| Crystal | Symmetry | measured | Theory | Calculated energy gap [eV] |
|---|---|---|---|---|
| wurtzite AlN | P63mc | band gap 6.28 eV (wurtzite, 300 K) | B3LYP | 6.12 |